Calculations on Pb₂AlNbO₆ (Fm3̄m, cubic) with DFT-PBEsol yield a calculated band gap of 2.51 eV.
Calculations on Mo₃Ru (P2/m, monoclinic) with AM05 yield a calculated band gap of 0.00 eV. As measured, Mo3Ru (phase not stated) has a band gap of 0 eV (a metal, no gap).
With DFT-HSE06, we obtain for LiYPdSi (F4̄3m, cubic) a calculated band gap of 0.70 eV.
Calculations on GeSi₇ (P3m1, trigonal) (-1.5% biaxial strain in the (10-10) plane) with OFR2 yield a calculated band gap of 0.21 eV.
Calculations on Al2B3N5 (R3m) (-1.5% biaxial strain in the (0001) plane) with DFT-HSE06 yield a calculated band gap of 3.81 eV.
Calculations on CdZn5S4Se2 (P3m1) with DFT-r2SCAN yield a calculated band gap of 1.33 eV.
With DFT (LDA), we obtain for Rb₂ZrClI₂Br₃ (Fmm2, orthorhombic) a calculated band gap of 1.87 eV.
With WC, we obtain for HfNbN₂ (Pmm2, orthorhombic) a calculated band gap of 0.00 eV.